Computed values

## orthorhombic Ba$_{2}$ZrOSe$_{3}$ [Immm, no. 71]
r2SCAN+rVV10 results
bulk modulus B$_{0}$: 67 GPa

## monoclinic SrY$_{2}$Ni$_{4}$Ga$_{2}$ [C2/m, no. 12]
r²SCAN results
ρλ product along the least favorable axis: 28.1 ×10⁻¹⁶ Ω m²